r2SCAN predicts that monoclinic barium gallium fluoride (BaGaF5) [C2/c, monoclinic] has a mean Bader charge on barium atoms of 1.76 e, a mean Bader charge on gallium atoms of 2.20 e and a mean Bader charge on fluorine atoms of -0.79 e.
r2SCAN gives hexagonal zirconium tantalum aluminum carbide (ZrTaAlC) [P-6m2, hexagonal] a mean Bader charge on zirconium atoms of 1.48 e, a mean Bader charge on tantalum atoms of 1.14 e, a mean Bader charge on aluminum atoms of -0.57 e and a mean Bader charge on carbon atoms of -2.05 e.
r²SCAN+U+rVV10 gives triclinic Cl2CoO3Sb2 [P-1, triclinic] a mean Bader charge on cobalt atoms of 1.39 e, a mean Bader charge on antimony atoms of 1.93 e, a mean Bader charge on oxygen atoms of -1.29 e and a mean Bader charge on chlorine atoms of -0.69 e.
r2SCAN gives orthorhombic YCo2In intermetallic [Pmma, orthorhombic] a mean Bader charge on yttrium atoms of 1.57 e, a mean Bader charge on cobalt atoms of -0.43 e and a mean Bader charge on indium atoms of -0.72 e.
r²SCAN+rVV10 gives monoclinic CuIn2S2Se2 [C2, monoclinic] a mean Bader charge on copper atoms of 0.56 e, a mean Bader charge on indium atoms of 1.20 e, a mean Bader charge on selenium atoms of -0.64 e and a mean Bader charge on sulfur atoms of -0.84 e.
r2SCAN gives Li3InU3Se8 [R-3m] a mean Bader charge on lithium atoms of 0.91 e, a mean Bader charge on indium atoms of 1.21 e, a mean Bader charge on uranium atoms of 1.89 e and a mean Bader charge on selenium atoms of -1.20 e.
r2SCAN predicts that tetragonal Sc5Co2Ir intermetallic [I4/mcm, tetragonal] has a mean Bader charge on scandium atoms of 1.41 e, a mean Bader charge on cobalt atoms of -1.89 e and a mean Bader charge on iridium atoms of -3.29 e.
r2SCAN gives Re4Si7 [Cm] a mean Bader charge on rhenium atoms of -0.74 e and a mean Bader charge on silicon atoms of 0.42 e.
r2SCAN predicts that monoclinic Y2AuGa intermetallic [P21/m, monoclinic] has a mean Bader charge on yttrium atoms of 1.68 e, a mean Bader charge on gold atoms of -1.97 e and a mean Bader charge on gallium atoms of -1.40 e.
r²SCAN+rVV10 gives rhombohedral PTeY2 [R3m, rhombohedral] a mean Bader charge on yttrium atoms of 1.73 e, a mean Bader charge on phosphorus atoms of -2.08 e and a mean Bader charge on tellurium atoms of -1.38 e.
r²SCAN+rVV10 gives triclinic potassium ruthenium chloride (KRuCl4) [P-1, triclinic] a mean Bader charge on potassium atoms of 0.88 e, a mean Bader charge on ruthenium atoms of 1.20 e and a mean Bader charge on chlorine atoms of -0.52 e.
r2SCAN predicts that Na3Sc2V3O12 [Ia-3d] has a mean Bader charge on sodium atoms of 0.90 e, a mean Bader charge on scandium atoms of 2.16 e, a mean Bader charge on vanadium atoms of 2.28 e and a mean Bader charge on oxygen atoms of -1.15 e.